Calculated properties

We ran PBE on a (11-20)-oriented slab of AuAg (approximately 7 Å thick, with Zn on the outermost Ag sites) and found that its computed band gap is 0.00 eV. We ran PET-OMat-S (machine-learned potential) on B_C in TiWC2 (R-3m, no. 166) (1 of 26 replaced) and found that its substitution energy E_sub is -0.03 eV. When the (10-10) facet of potassium hexafluorotitanate (K2TiF6) (P-3m1, no. 164) (slab thickness = 20.2 Å) is calculated with PBE, the γ_surf is 0.17 J m-2. We ran MACE-MPA-0 (machine-learned potential) on Ge2BiSbTe2Se3 (Cm, no. 8) and found that its V/N is 30.2 Å³/atom. When N_C (next to 2 Hf and 4 Ta) in HfTaC2 (P4/mmm, no. 123) (25% N doping) is calculated with r2SCAN+rVV10, the average DOS within approximately ±0.4 eV of the Fermi level is 0.272 states/eV per atom. When a Cu2GaAlO4(10-10) slab (P-3m1, no. 164) (slab thickness = 12.6 Å) is calculated with MACE-MPA-0 (machine-learned potential), the γ_surf is 0.74 J m-2. We ran AM05 on rock-salt ZrN (Fm-3m) and found that its average DOS within approximately ±0.4 eV of the Fermi level is 0.315 states/eV per atom. We ran r2SCAN on a SiGe(11-20) slab (P-3m1, no. 164) (H-passivated thin film, t = 9.9 Å) and found that its computed band gap is 1.35 eV. In the lab, Si0.5Ge0.5 (alloy, amorphous) shows an optical gap of 1.45 eV (film, hydrogenated a-Si,Ge:H, about 50 at.% Ge, glow discharge, Tauc plot). When Zn2SSe (C2, no. 5) is calculated with PBEsol, the a-axis length is 5.498 Å, the unit-cell parameter b is 5.497 Å, the c-axis length is 5.499 Å, the mass per unit volume is 4.831 g cm⁻³, the mean distance to the closest neighbouring atom is 2.360 Å and the average bond length from S to its 4 closest atoms is 2.339 Å. We ran rSCAN on a sheet of CdMnCl4 and found that its ionization energy is 6.80 eV. We ran PBE on a Zr3MoN4(11-20) slab (P-6m2, no. 187) (slab thickness = 7.8 Å) and found that its mean distance to the closest neighbouring atom is 2.136 Å, its separation of the film's two opposite outermost atomic planes is 6.284 Å and its shortest interatomic distance d_min is 2.025 Å. We ran LDA on silicon carbide (SiC) (Imm2, no. 44) and found that its mass per unit volume is 2.997 g cm⁻³, its mean distance to the closest neighbouring atom is 1.732 Å, its a-axis length is 3.053 Å, its unit-cell parameter b is 5.622 Å, its c-axis length is 5.178 Å and its average bond length from Si to its 4 closest atoms is 2.007 Å. In the lab, SiC (mixed 4H and 6H, P63mc) shows a density of 3.21 g/cm³ (ceramic, sintered with 1.5 wt% C added, about 0.6 wt% O in powder). When Pt2GeSi (Pmn21, no. 31) is calculated with LDA, the average DOS within approximately ±0.2 eV of the Fermi level is 0.243 states/eV per atom. We ran r2SCAN+D3(BJ) on a neutral N interstitial in Nb (I4/mmm) (under +1.5% of biaxial strain in the (001) plane, 32-atom cell, from the pure elements) (remark: doubtful: it includes the strain energy of another functional's geometry) and found that its E_f is -2.96 eV. We ran PBE on hafnium germanate (HfGeO4) (Cmmm, no. 65) and found that its computed largest spacing between adjacent energy levels near the Fermi level is 1.488 eV and its computed E_LUMO − E_HOMO is 1.488 eV. When neutral V_O (site 2 of 3) in Pb2TiSnO6 (I4mm, no. 107) (30-atom cell, μi = μi(pure element)) is calculated with PBEsol, the E_f is 3.10 eV. When NaLiTaNbO6 (R3, no. 146) is calculated with PBE0@PBE, the computed band gap is 5.79 eV. When Na2ZnHgH6 (Fm-3m, no. 225) is calculated with WC, the average DOS within approximately ±0.4 eV of the Fermi level is 0.097 states/eV per atom, the GH is 19.60 GPa, the Hill-averaged Young's modulus is 52.32 GPa and the highest phonon frequency at q = 0 for the cell used in the calculation is 1371 cm-1. When an Y2ClF(11-20) slab (R3m, no. 160) (slab thickness = 3.7 Å) is calculated with PET-MAD-S 1.6 (machine-learned potential), the γ_surf is 0.75 J m-2. We ran SevenNet-0+D3(BJ) (machine-learned potential) on a Ga2AlSb3(11-20) slab (P3m1, no. 156) (slab thickness = 8.6 Å) and found that its γ_surf is 0.60 J m-2. We ran PBE+D3 on a nanosheet of BiSbS3 (R3m, no. 160) (3L) (remark: doubtful) and found that its electron affinity (EA) is 5.20 eV. We ran optB86b-vdW on a nanosheet of BiSbTe3 (R3m, no. 160) (1L nanosheet) and found that its ionization energy is 5.28 eV. We ran optB88-vdW on the (001) surface of CoAl6 (C2/m) (6.3 Å film) and found that its average DOS within approximately ±0.2 eV of the Fermi level is 0.531 states/eV per atom. When neutral Al_Cu in Pt2CuAl (P4/mmm, no. 123) (32-atom host supercell) is calculated with r2SCAN, the average DOS within approximately ±0.4 eV of the Fermi level is 0.206 states/eV per atom.